{"formula": "HfF4(100)", "case": "ligand transfer F* + TiCl4 → Cl* + TiFCl3, which hands Cl to a top Hf atom (originally bonded to 6 F; already with 1 Cl in place of as many F), 1.52 nm² cell", "xc": "r²SCAN+rVV10", "length of the new Cl-Hf bond in the product [Å]": 2.41}